Calculated properties

8-formula-unit anatase TiO2 cell containing 4 Ga_Ti and 2 oxygen vacancies (V_O), most stable arrangement identified, P1 cell fully relaxed at 0 GPa
functional: HSE06 on r2SCAN+rVV10 geometries
remark: not checked against measurements; the anatase cell is probably only metastable; the anatase cell is partly reconstructed
computed band gap: 4.6 eV

layered hexagonal (held flat) AlN with Y on 16.7% of the cation sites, with the dopants filling adjacent basal planes in turn, stress-free, Al40Y8N48 cell
functional: r2SCAN+rVV10
remark: the same calculation in HSE06 missed its lab check
computed band gap (counting any defect levels): 2.9 eV

zb-AlN:Ca,V with Ca on 16.7% and V on 8.33% of cation sites, cell and ions relaxed to zero stress, single Al36Ca8V4N48 SQS cell
functional: HSE06 on r2SCAN+rVV10 geometries
remark: this method missed its lab check; a structure has almost no gap, so the k-mesh may be too coarse
computed band gap (counting any defect levels): 0.6 eV

non-polar orthorhombic (Pbcn) HfO2 with Ce on 12.5% of the cation sites, with the dopants filling adjacent cation planes in turn, normal to the polar phase's c axis, Hf28Ce4O64 supercell, cell shape and volume relaxed to zero stress
functional: HSE06 on r2SCAN+rVV10 geometries
remark: not checked against measurements
computed band gap (counting any defect levels): 4.1 eV

polar orthorhombic (Pca21) HfO2 with Ca on 3.12% of the cation sites and compensating vacancies on 1.56% of the O sites, (001)-oriented film at +2% epitaxial strain, biaxial, one Hf31CaO63 special quasirandom structure, uniform switching in which polar layers become spacers and vice versa
functional: HSE06 on r2SCAN+rVV10 geometries
computed band gap (at the transition state): 5.4 eV

HfO2 in the polar orthorhombic Pca2_1 structure with La replacing 12.5% and Ti replacing 6.25% of the cations, charge-balanced by vacancies on 3.12% of the O sites, cell and ions relaxed to zero stress, single Hf26La4Ti2O62 SQS cell
functional: LDA
remark: not checked against measurements; the polar phase is strongly distorted
computed band gap (counting any defect levels): 2.9 eV

Sc-doped antipolar orthorhombic Pbca ZrO2 with 6.25% Sc on the cation sites and 1.56% charge-compensating O vacancies on the O sites, coherent with the (001) plane of the polar phase at -2% biaxial strain, in its own most stable orientation, one SQS supercell (Zr30Sc2O63)
functional: PBEsol
remark: not checked against measurements
computed band gap (counting any defect levels): 3.5 eV

a 5-layer stack of BN in Ab Bc Ab Ba Ab stacking, sites lettered from the bottom, anions in capitals
functional: r2SCAN+rVV10
remark: not checked against measurements
computed band gap: 4.9 eV

monolayer α-In2Se3, relaxed from a polar start, fourfold metal below and sixfold above
functional: HSE06 on r2SCAN+rVV10 geometries
remark: not checked against measurements; another form is lower than the polar one
computed band gap: 1.6 eV

RP-phase Sr3Ti2O7 with 1 Ba_Sr per 2 f.u., stress-free, space group Cmmm
functional: DD-PBE0 on r2SCAN+rVV10 geometries
remark: not checked against measurements
computed band gap: 3.5 eV

cation–anion codoped Pca2₁ ZrO2 (Al on 12.5% of cation sites, F on 6.25% of anion sites), unstressed, one Zr28Al4O60F4 SQS, uniform polarization inversion, polar → tetragonal → reversed polar
functional: HSE06 on r2SCAN+rVV10 geometries
remark: the polar phase is strongly distorted; a more distorted form of the stress-free polar phase is lower
computed band gap (at the transition state): 5.7 eV

ZB ZnO containing 50% beryllium (cation basis), cell and ions relaxed to zero stress, single Zn24Be24O48 SQS cell
functional: PBEsol
remark: the same calculation in HSE06 missed its lab check
computed band gap (counting any defect levels): 2.4 eV